Sc8AgGa2 in C2/m, #12, neutral Sc vacancy (VSc) (13-fold site), 33-atom simulation cell, with respect to the elemental phases by DFT-r2SCAN (remark: doubtful: a label or description may not fit the structure that was computed) => E_form 0.95 eV
TaNb2Ru5(100) surface in Pbam, #55, slab thickness = 10.8 Å by HISS => work function 4.03 eV
Nb3Cr3C in Fd-3m, #227 by BEEF-vdW => density of states within about 0.4 eV of the Fermi energy 0.834 states/eV per atom
Sr8AuP5 in I-4, #82, neutral Sr vacancy (VSr) (site 1 of 2), 28 atoms per supercell by r2SCAN+D3(BJ) => net spin magnetic moment per cell 2 Bohr magnetons, max. atomic spin moment m_s 0.466 Bohr magnetons
VRu3Ge2 in P4/mmm, #123 by DFT-PBEsol => stiffness matrix element C13 172.4 GPa, stiffness matrix element C33 400.4 GPa, stiffness matrix element C44 96.91 GPa, max. atomic spin moment m_s 0.650 Bohr magnetons, Poisson's ratio (Voigt–Reuss–Hill average) 0.311, polycrystalline longitudinal sound velocity 6.094 km s⁻¹
ZrTaIr2(110) surface in P4/mmm, #123, slab thickness = 8.4 Å by optB88-vdW => work function 3.83 eV
LiZnBO3 in P-1, Ge substituting for B (site 2 of 2), 1 in 8 by AM05 => net spin magnetic moment per cell 1 Bohr magnetons, max. atomic spin moment m_s 0.282 Bohr magnetons
Nb3WMo2 in Cmmm by MACE-MPA-0 (machine-learned potential) => cell volume per atom 16.9 Å3/atom